First-principles data

## AlN(0001) with 0.75 F per top-layer Al atom, surface Al atom (bonded to F and 3 N; 1.7 Å below the adsorbate-free surface's top heavy atom; one of 2 alike) beside intact adsorbed TiCl4, coverage 1.00 per nm²
r²SCAN ΔSCF on r²SCAN+rVV10 geometries results
remark: its lab check passed, but had no case like this; the slab has an unscreened polarization field; the slab's own field lowers the top's lines by roughly 0.55 eV against the substrate's; a bond of the surface opens
Al 2p3/2 CLS relative to the substrate component: -0.30 eV
Al 2p3/2 BE shift from the substrate line (initial-state part only): -0.68 eV